Simulation summary

GLLB-SC predicts that H4NI (P4/nmm) has a theoretical minimum direct energy gap of 6.620 eV.